crystal, symmetry, case, functional, remark, result
RaBiO2I, Cmcm, "(1 0 0) facet, film thickness 9.2 Å", DFT-PBEsol, -, average distance from each atom to its closest neighbor 2.513 Å; film thickness t from the outermost nuclear positions 8.686 Å; min. internuclear distance 2.092 Å
Ti3Sn2N5, C2/m, "(100) surface, 20.0 Å film", DFT-PBEsol, -, vacuum work function 3.8 eV
Ge3Si4C3, Cm, "neutral native Si interstitial (Si_i), simulation box of 30 atoms", DFT-r2SCAN, -, displacement d_max of the most displaced host atom 0.983 Å
NbVNi, Amm2, "Ta substituting for V (site 1 of 3), 1 in 12", r2SCAN+SOC, -, average DOS within approximately ±0.4 eV of the Fermi level 1.075 states/eV per atom
AcCdAsO, P4/nmm, -, DFT-r2SCAN, -, direction-averaged hole mass mh (harmonic mean) 0.313 m_0
Pd-Au-Ag-In compound PdAuAgIn, P4_2/mmc, "neutral vacant In site (Va_In), simulation box of 32 atoms", DFT-r2SCAN, -, average DOS within approximately ±0.4 eV of the Fermi level 0.330 states/eV per atom
W3GeSi5, I4mm, "(1 1 0) facet, film thickness 6.8 Å", N12, -, vacuum work function 4.1 eV
L12 YPd3, Pm-3m, "neutral vacant Pd site (Va_Pd), in the palladium-rich limit, using a cell of 32 atoms", DFT (LDA), doubtful: it includes the strain energy of another functional's geometry, defect formation enthalpy ΔHf 2.0 eV